First-principles data

Cd2SeTe (#160); RPBE+D3 (remark: doubtful: it includes the strain energy of another functional's geometry); energy relative to the P-4m2 structure 3.79 meV/atom